Computed values

Crystal & Symmetry & Case & Functional & r2SCAN orientation-averaged lattice thermal conductivity κ$_{lat}$ at T = 300 K (dispersion included for layered and chain crystals) [W m-1 K-1] & Lattice thermal conductivity along the least conductive direction at 300 K (BTE, r2SCAN) [W m-1 K-1] & r2SCAN Boltzmann-transport lattice thermal conductivity anisotropy (highest/lowest direction) at 300 K & Mean phonon Γ/ω at 300 K (r2SCAN BTE) [%] & off-diagonal share of the lattice thermal conductivity at 300 K from r2SCAN Boltzmann transport [%] \\
\hline
2H-tungsten disulfide & P6$_3$/mmc, no. 194 & temperature: 300 & Boltzmann equation in r2SCAN+rVV10 & 135.80 & 3.90 & 51.74 & 0.13 & 0.02 \\